Computed values

crystal  system  method  remark  +2/+1 CTL with respect to the VBM of Si [eV]
an O vacancy near the interface of nitrided SiO2 on Si(001)  4.0 Å into the amorphous SiO2 from interface 1, at a site bonded to 2 Si  HISS  one site in one model; a metastable level in HSE06; the same calculation in HSE06 missed its lab check  0.36